According to DFT-r2SCAN, an O atom (bonded to 1 In, 2 Ga and 1 Zn; 3.63 Å from the defect) at an O vacancy (charge +2; the missing O was bonded to 1 In, 1 Ga and 1 Zn; nearest metals Zn at 2.3 Å, In at 2.4 Å, Ga at 2.6 Å, In at 3.0 Å and In at 3.2 Å) in amorphous In-Ga-Zn oxide (In:Ga:Zn = 2:3:1) (remark: such values missed their lab check; a learned potential made the glass; includes a lasting rearrangement of the glass) has a quadrupole coupling C_Q of ¹⁷O of 3.77 MHz and a field-gradient asymmetry η of 0.42.

At the LAK on r²SCAN geometries level, an O atom (bonded to 3 In and 1 Zn; 3.59 Å from the defect) at interstitial H (charge +1; as a hydroxyl; nearest metals Zn at 2.4 Å, Zn at 2.5 Å, In at 2.6 Å, Zn at 2.6 Å and Zn at 3.0 Å) in amorphous indium zinc oxide with an atomic In:Zn ratio of 2:1 (remark: such values missed their lab check; a learned potential made the glass; the sign means little, as η is near 1) shows a quadrupole coupling C_Q of ¹⁷O of 1.35 MHz.

According to DFT-r2SCAN, an O atom (bonded to 3 In and 1 Ga; 3.68 Å from the defect) at an O vacancy (charge +2; the missing O was bonded to 2 In and 1 Zn; nearest metals Zn at 2.2 Å, In at 2.3 Å, In at 2.9 Å, Ga at 3.0 Å and In at 3.6 Å) in a-InGaZnO (In:Ga:Zn = 10:1:1) (remark: such values missed their lab check; a learned potential made the glass) has a quadrupole coupling C_Q of ¹⁷O of 2.91 MHz and a field-gradient asymmetry η of 0.61.

According to HSE06 on r²SCAN geometries, an O atom (bonded to 3 In; 2.85 Å from the defect) at an O vacancy holding one H (charge +1; as H on metal; the missing O was bonded to 4 In; nearest metals In at 1.9 Å, In at 2.2 Å, In at 2.2 Å, In at 2.7 Å and In at 3.4 Å) in amorphous In2O3 (remark: such values missed their lab check; a learned potential made the glass; the sign means little, as η is near 1) has a quadrupole coupling C_Q of ¹⁷O of 4.77 MHz.

According to HSE06 on r²SCAN geometries, an O atom (bonded to 2 Ga at 1.81 to 1.82 Å) in amorphous indium gallium oxide with an atomic In:Ga ratio of 1:5 (defect-free, melt-quenched sample 8) (remark: such values missed their lab check; a learned potential made the glass; the sign means little, as η is near 1) has a quadrupole coupling C_Q of ¹⁷O of -5.21 MHz.

At the HSE06 on r²SCAN geometries level, an O atom (bonded to 1 In and 3 Ga; 3.03 Å from the defect) at interstitial H (charge +1; as a hydroxyl; nearest metals Ga at 2.5 Å, In at 2.9 Å, In at 2.9 Å, Ga at 3.0 Å and Ga at 3.2 Å) in amorphous indium gallium oxide with an atomic In:Ga ratio of 1:2 (remark: such values missed their lab check; a learned potential made the glass; the structure isn't a minimum in HSE06) shows a quadrupole coupling C_Q of ¹⁷O of -1.73 MHz.

According to HSE06 on r²SCAN geometries, an O atom (bonded to 4 In; 3.00 Å from the defect) at an O vacancy (charge +2; the missing O was bonded to 4 In; nearest metals In at 2.3 Å, In at 2.7 Å, In at 2.7 Å, In at 2.8 Å and In at 3.4 Å) in amorphous indium zinc oxide with an atomic In:Zn ratio of 5:1 (remark: such values missed their lab check; a learned potential made the glass) has a quadrupole coupling C_Q of ¹⁷O of 1.91 MHz.

According to HSE06 on r²SCAN geometries, an O atom (bonded to 2 Ga and 2 Zn at 1.91 to 2.25 Å) in amorphous gallium zinc oxide with an atomic Ga:Zn ratio of 1:1 (defect-free, melt-quenched sample 8) (remark: such values missed their lab check; a learned potential made the glass) has a quadrupole coupling C_Q of ¹⁷O of 3.86 MHz.

According to HSE06 on r²SCAN geometries, an O atom (bonded to 2 Ga and 2 Zn at 1.89 to 2.04 Å) in amorphous gallium zinc oxide with an atomic Ga:Zn ratio of 5:1 (defect-free, melt-quenched sample 7) (remark: such values missed their lab check; a learned potential made the glass) has a quadrupole coupling C_Q of ¹⁷O of 3.13 MHz.

According to HSE06 on r²SCAN geometries, an O atom (bonded to 3 In and 1 Ga; 3.56 Å from the defect) at two interstitial H from a split H2 (charge 0; as one H on metal and a hydroxyl; the metals nearest to either H are In at 1.8 Å, Ga at 2.6 Å, In at 2.7 Å, In at 2.7 Å and In at 2.8 Å) in amorphous In-Ga oxide (In:Ga = 2:1) (remark: such values missed their lab check; a learned potential made the glass; the sign means little, as η is near 1) has a quadrupole coupling C_Q of ¹⁷O of -1.55 MHz.

According to HSE06 on r²SCAN geometries, an O atom (bonded to 4 In; to 3 In without the defect; 3.46 Å from the defect) at interstitial H (charge +1; as a hydroxyl; nearest metals Zn at 2.5 Å, Zn at 2.6 Å, Zn at 2.6 Å, In at 2.6 Å and In at 2.8 Å) in amorphous indium zinc oxide with an atomic In:Zn ratio of 1:1 (remark: such values missed their lab check; a learned potential made the glass) has a quadrupole coupling C_Q of ¹⁷O of -2.52 MHz.

According to HSE06 on r²SCAN geometries, an O atom (bonded to 2 In and 1 Ga; 3.06 Å from the defect) at an O vacancy holding one H (charge -1; as H on metal; the missing O was bonded to 2 In, 1 Ga and 1 Zn; nearest metals Ga at 2.1 Å, In at 2.1 Å, Zn at 2.5 Å, In at 2.5 Å and In at 3.6 Å) in a-InGaZnO (In:Ga:Zn = 3:2:1) (remark: such values missed their lab check; a learned potential made the glass; metals trap two of the electrons, and in HSE06 such forms are almost never as stable as charge +1; includes a lasting rearrangement of the glass) has a quadrupole coupling C_Q of ¹⁷O of 5.50 MHz.